Computed values

Formula; System; Method; Remark; Result
amorphous 3:1:1 indium-gallium-zinc oxide; O atom (neighbours Ga at 1.83 Å (which has 4 O), Ga at 1.89 Å (5 O), Zn at 1.97 Å (5 O)), quenched structure 4, no defects; HSE06 ΔSCF on r2SCAN geometries; "not checked against measurements; a learned potential made the glass"; O 1s chemical shift in binding energy, referenced to the average of all O sites in the defect-free film 0.29 eV
a-InGaZnO4 model prepared by cooling at 270 K/ps; O atom (neighbours Ga at 1.84 Å (which has 4 O), Zn at 1.98 Å (4 O), Zn at 2.15 Å (4 O), In at 2.20 Å (5 O)), quenched structure 2, no defects; HSE06 ΔSCF on r2SCAN geometries; "not checked against measurements; a learned potential made the glass"; O 1s chemical shift in binding energy, referenced to the average of all O sites in the defect-free film 0.37 eV
SiO2 on Si(001) (model 2); "O atom (bonded to 2 Si at 1.61 to 1.63 Å with an angle of 140°; 1.9 Å from the defect's centre; 0.3 Å into the amorphous SiO2 from the interface) at an O vacancy with added H (charge +1; 1.3 Å into the Si from the interface) in a stack"; r2SCAN ΔSCF on HSE06 geometries; "atoms' shifts narrowly missed their lab check; one small model of the interface"; O 1s core-level shift (CLS) referenced to the same atom in the defect-free cell 0.68 eV
pristine aluminum (111) substrate; "O atom (in Cl2MoO2; bonded to Mo, and to 3 Al of the surface; one of 2 alike) of reacted MoO2Cl2 (split into ClMo (on Al), 2 × O (on Al) and Cl (on Al)), coverage = 0.91/nm2"; RPBE ΔSCF on r2SCAN+rVV10 geometries; "not checked against measurements; other products may be lower"; O 1s core-electron binding energy shift (ΔCEBE) relative to O bound to Mo in an isolated MoO2Cl2 molecule once the adsorbate-free substrate's work function is added -3.16 eV
pair of Mo(110) electrodes separated by amorphous Al2O3; "O atom (bonded to 1 Al at 1.81 Å and 3 Mo at 2.09 to 2.15 Å; 1.3 Å outside the electrode's outer plane) in a stack"; PBEsol ΔSCF on r2SCAN geometries; "atoms' shifts narrowly missed their lab check; one small model of the interface; the stack has a lower, rebuilt form; the shift's zero is unsure by a few tenths of an eV"; "O 1s core-level shift with respect to the mean binding energy in a-Al2O3 3–5.5 Å from the metal -0.19 eV; initial-state term of ΔEB(O 1s) relative to the mean EB at 3–5.5 Å from the metal in the a-Al2O3 0.92 eV; final-state contribution to the O 1s core-level shift relative to the mean line in amorphous Al2O3 3 to 5.5 Å from the metal -1.11 eV"
bare W(110); O atom (bonded to 3 W of the surface) of reacted CO2 (split into CO (on W) and O (on W)), coverage 0.88 per nm²; PBEsol ΔSCF on r2SCAN+rVV10 geometries; "not checked against measurements; other products may be lower"; O 1s core-electron binding energy shift (ΔCEBE) relative to O bound to C in an isolated CO2 molecule once the adsorbate-free substrate's work function is added -5.67 eV
amorphous ZrO2 film with TiN(001) top and bottom electrodes and 5.2 × 10¹⁴ cm⁻² of extra oxygen; "O atom (bonded to 2 Ti at 1.92 to 2.09 Å and 1 Zr at 2.03 Å; 2.5 Å from the defect's centre; 1.8 Å into the amorphous ZrO2 from the electrode's outer plane) at interstitial O (1.7 Å into the amorphous ZrO2 from the electrode's outer plane) in a stack"; PBEsol ΔSCF on r2SCAN geometries; "atoms' shifts narrowly missed their lab check; one small model of the interface; includes a wider rearrangement of the stack; atoms move off their sites; the shift's zero is unsure by a few tenths of an eV"; "shift in the oxygen 1s core-electron binding energy from its mean between 3 and 5.5 Å from the metal in defect-free amorphous ZrO2 -0.41 eV; initial-state term of ΔEB(O 1s) relative to the mean EB at 3–5.5 Å from the metal in defect-free amorphous ZrO2 0.11 eV; final-state relaxation contribution to the O 1s BE shift relative to the average for atoms 3 to 5.5 Å from the metal in pristine amorphous ZrO2 -0.52 eV"
amorphous 1:3:2 indium-gallium-zinc oxide; "O atom (of a hydroxyl; neighbours Ga at 1.85 Å (which has 4 O), Zn at 2.00 Å (3 O); H at 0.983 Å; 0.98 Å from the defect) at interstitial H (charge -1; as a hydroxyl; nearest metals Ga at 2.5 Å, Zn at 2.5 Å, Ga at 2.6 Å, In at 3.0 Å and Zn at 3.4 Å)"; r2SCAN ΔSCF; "a learned potential made the glass; metals trap two of the electrons, and in HSE06 such forms are almost never as stable as charge +1; without the cell's charged background, about 0.2 eV higher per unit of positive charge"; O 1s chemical shift in binding energy, referenced to the average of all O sites in the defect-free film 0.83 eV